Within PBEsol on r2SCAN+rVV10 geometries, a free-standing (210) film of 8 cation layers cut from antipolar orthorhombic (Pbca) HfO2 (indexed on a 10.0 × 5.2 × 5.0 Å cell, with 6 H2O taken up on each face per 73 Å² cell) (remark: the same calculation in r2SCAN+rVV10 missed its lab check) is found to have an E_surf (mean of both faces, relative to the crystal and free H2O at 0 K) of -0.4 J/m² and an average adsorption energy E_ads per H₂O molecule, referenced to the clean slab (negative if favourable) of -1.565 eV.